barium niobium oxide (Ba4Nb4O11) in P4/mmm was studied in r2SCAN, where its G equals 88 GPa and its modulus of elasticity in tension equals 224 GPa.

lead hafnium titanium oxide (Pb4Hf3TiO12) in Pm was studied in r2SCAN, where its G equals 62 GPa and its modulus of elasticity in tension equals 161 GPa.

Y7TaSi8O28 in P1 was studied in r2SCAN, where its G equals 55 GPa and its modulus of elasticity in tension equals 146 GPa.

Li6Be3(BO3)4 in P-1 was studied in r2SCAN, where its G equals 56 GPa and its modulus of elasticity in tension equals 142 GPa.

Within r2SCAN+rVV10, Na5YO4 in Pmmn is found to have a G of 23 GPa and a modulus of elasticity in tension of 60 GPa.

Within r2SCAN, intermetallic Ta4W5 in I4/mmm is found to have a G of 92 GPa and a modulus of elasticity in tension of 247 GPa.

Within r2SCAN, zirconium digermanide (ZrGe2) in Cmcm is found to have a G of 80 GPa and a modulus of elasticity in tension of 194 GPa.

BaPdTeO6 in P312 was studied in r2SCAN, where its G equals 41 GPa and its modulus of elasticity in tension equals 109 GPa.

Within r2SCAN, W7Mo in Im-3m is found to have a G of 156 GPa and a modulus of elasticity in tension of 401 GPa.

Within r2SCAN+rVV10, intermetallic LaPt4Ga6 in P-6m2 is found to have a G of 44 GPa and a modulus of elasticity in tension of 120 GPa.

Within r2SCAN, calcium platinum zinc phosphide (Ca3Pt2Zn2P4) in P-3m1 is found to have a G of 44 GPa and a modulus of elasticity in tension of 113 GPa.

Within r2SCAN+rVV10, palladium indium selenide (Pd2InSe3) in P-3m1 is found to have a G of 26 GPa and a modulus of elasticity in tension of 68 GPa.